the ligand detachment step on Al3Ta(110) with Al termination (Ta(CH3C(CH2)CH3)F4* → TaF4* + CH3C(CH2)CH3*) was studied in RPBE//rev-vdW-DF2 (remark: this method puts whole depositions too far uphill), where its ΔE of reaction with adsorbates at infinite separation equals -0.07 eV.
Within r2SCAN+rVV10, the reaction MoCp2H2 → MoH(C5H5)2* + H* (MoCp2H2 = bis(cyclopentadienyl)dihydridomolybdenum) at a full inhibitor layer of aniline (bound by aniline → C6H6N* + ½ H2; 2.0 per nm²) on bare W(110) (1.48 nm² cell) (remark: not checked against measurements; a spectator ligand has slipped on or left its metal) is found to have an adsorbed-product state energy with respect to the isolated reactants of -1.53 eV.
Within rev-vdW-DF2, the reaction Ni(tmeda)Cl2* → NiCl2* + tmeda* on Al/Ni-terminated NiAl(110) (tmeda: tetramethylethylenediamine) (remark: this method puts whole depositions too far uphill) is found to have a ΔE of reaction with adsorbates at infinite separation of -0.85 eV.
Within RPBE//rev-vdW-DF2, RuO–acac bond cleavage in RuO(acac)*, leaving RuO* and acac*, on Ru(10-11) (acac: acetylacetonate) (remark: this method puts whole depositions too far uphill) is found to have a ΔE of reaction with adsorbates at infinite separation of -0.14 eV.
Within r2SCAN+rVV10//rev-vdW-DF2, CH3C(C)O(ads) → CH3CC(ads) + O(ads) on Si-terminated RhSi(011) (MnP type, axes b < a < c) (remark: not checked against measurements) is found to have a ΔE of reaction with adsorbates at infinite separation of 0.71 eV.
Within HSE06-D3(BJ)//r2SCAN+rVV10, the reaction H* + H* → H2(g) (recombinative desorption) at two bonded surface atoms (Ga-H and N-H) on otherwise clean Al0.5Ga0.5N(10-10) (1.27 nm² cell) (remark: not checked against measurements; one random arrangement of the alloy) is found to have an energy change of reaction, final state = separated products of 2.00 eV, a ΔE_rxn (adsorbed products, before desorption) of 1.80 eV and a desorption energy of the gas-phase product of 0.20 eV.
The reaction Sn (second layer) + Si (top layer) → Sn (top layer) + Si (second layer) (direct exchange between the top two layers; the two bonded atoms swap places directly, with no adatom or vacancy to help) on clean Si(001)-(2×1) under +1.5% biaxial strain (A = 2.44 nm² per surface cell) was studied in rev-vdW-DF2//r2SCAN+rVV10 (remark: not checked against measurements; a bare dimer is flat rather than buckled in some state; on this stretched face a flat dimer may be lower), where its energy of reaction equals -0.42 eV and its E_rxn to the product, at the best site located equals -0.69 eV.
Within r2SCAN+rVV10//rev-vdW-DF2, the reaction Ti(NH2)CpCl* → TiCpCl* + NH2* on N/Ti-terminated TiN(100) (remark: this method puts whole depositions too far uphill) is found to have a ΔE of reaction with adsorbates at infinite separation of 1.11 eV.